First-principles data

Q: What does hybrid DFT (HSE06) give for F on O's site in Zn2SnO4 (space group P4122) (on the 8d site with 3 Zn + 1 Sn neighbours at a mean 2.04 Å)?
A: The distance from the F atom to its nearest neighbour, Sn (charge +1) is 2.13 Å and the displacement of the F atom from the lattice site (charge +1) is 0.13 Å.